Simulation summary

r2SCAN+rVV10 gives the (001) surface of YbNi4P2 (space group P42/mnm) (7.1 Å film) a vacuum work function of 4.25 eV.
optB88-vdW predicts that the (10-10) face of MgScGa (space group P63/mmc, No. 194) (12.3 Å thick) has a vacuum work function of 3.95 eV.